compound	symmetry	theory	remark	magnetization M [Bohr magnetons per atom]	measured
rock-salt EuSe	Fm-3m	RPBE	-	3.50	saturation moment per atom = 3.5 μB
K3Cr2P3S12	P21/c	HSEsol	it relaxed far from the starting structure; in its own antiferromagnetic order	0.00	-
Bi2MnTe4	R-3m	r2SCAN0	in its own antiferromagnetic order	0.00	-
Pb2(VO)3(SeO3)5	Pnma	BLYP	it relaxed far from the starting structure; in its own antiferromagnetic order	0.00	-
ZnCr2O4	Fd-3m	RPBE	in its own antiferromagnetic order	0.00	-
B2 YIr	Pm-3m	vdW-DF3-opt2	-	0.00	-
IrO2	P42/mnm	rVV10	-	0.00	-
Co4Nb2O9	P-3c1	revPBE	in its own antiferromagnetic order	0.00	-
calcite-type FeBO3	-	AM05	in its own antiferromagnetic order	0.00	-
pyrite-type CoSe2	-	PBE+U	-	0.33	-
Fe2(SeO3)3	P6_3/m	r2SCANh	in its own antiferromagnetic order	0.00	-
CeB6	Pm-3m	SCAN	in its own antiferromagnetic order	0.00	-
tetragonal Mn2B	I4/mcm	LAK	in its own antiferromagnetic order	0.00	-
A15 Nb3Ge	Pm-3n	B3LYP	-	0.00	-
columbite NiNb2O6	-	GGA-PBE	-	0.22	-
B2 CoAl	Pm-3m	RPBE	-	0.00	-
GdPdBi	F-43m	BLYP	in its own antiferromagnetic order	0.00	-
monoclinic perovskite BiMnO3	C2/c	revPBE+D3	-	0.80	saturation moment per atom = 0.72 μB (monoclinic perovskite)
Heusler Ni2HfGa	-	BEEF-vdW	-	0.00	-
CeRhIn5	P4/mmm	HSE	in its own antiferromagnetic order	0.00	-
V4O7	P-1	r2SCAN0	in its own antiferromagnetic order	0.00	-
tetragonal CsO2	I4/mmm	revTPSS	in its own antiferromagnetic order	0.00	-
Ru2VGe	Fm-3m	r2SCANh	in its own antiferromagnetic order	0.00	-
ScNi2	Fd-3m	rVV10	-	0.00	-